Calculated properties

| compound | space group | case | method | remark | result |
|---|---|---|---|---|---|
| sodium iridium sulfide (NaIrS2) | P-3m1 | - | DFT-PBEsol | - | formation enthalpy -0.8 eV/atom |
| In2Al3P3As2 | Imm2 | Sn substituting for Al (site 2 of 3), 1 in 15 | DFT-r2SCAN | - | theoretical maximum gap around the Fermi energy 1.534 eV; theoretical E_LUMO − E_HOMO 0.000 eV |
| Mn3Fe5 intermetallic | R-3m | (11-20) slab, thickness t = 4.8 Å | DFT-PBEsol | doubtful: the cells may be in different spin or electronic states, so their differences needn't come from the stated change | total magnetic moment per atom 1.7 μB/atom |
| FeCo3Pd2 intermetallic | P3m1 | (11-20) slab, thickness t = 3.9 Å | DFT-PBEsol | - | surface energy 2.3 J/m2 |
| YbHg2 intermetallic | P6/mmm | (10-11) slab, thickness t = 10.6 Å | DFT-HSE06 | - | vacuum work function 3.4 eV |
| barium calcium tantalum oxide (Ba2CaTaO6) | C2/m | neutral Ba vacancy defect (VBa), vs. pure elements, 30 atoms/cell | DFT-r2SCAN | - | energy of formation 9.8 eV |
| Mo4SSe2Te5 | Cm | N-on-Se substitution (NSe) (site 2 of 2), site fraction 1/4 | DFT (LDA) | doubtful | total spin moment per cell 0.000 μB; largest local magnetic moment (spin contribution) 0.000 μB |
| ScPd2Cu | - | (100) film, about 10 Å thick ({110} on the underlying tetragonal axes), with Ag for the outermost Cu | DFT-r2SCAN | - | vacuum work function 3.9 eV |
| hafnium copper silicide (Hf2CuSi4) | Cmcm | (001) slab, thickness t = 5.5 Å | DFT (LDA) | - | vacuum work function 4.4 eV |
| Nb3Cr intermetallic | Fm-3m | (110) slab, thickness t = 4.5 Å | r2SCAN+SOC | - | surface energy 2.3 J/m2 |
| Ti3Fe4Ga intermetallic | P4/mmm | - | SOGGA | - | DOS near EF (about ±0.2 eV) 0.642 states/eV per atom |
| Ca2RhAl3 intermetallic | R-3m | neutral Rh-on-Al antisite defect (RhAl), vs. pure elements, 24 atoms/cell | PET-OMat-S (machine-learned potential) | - | energy of formation -0.6 eV |